Q: What does DFT-r2SCAN give for ZnSiN2 (P3m1)?
A: The mean electron effective mass is 0.26 m_e.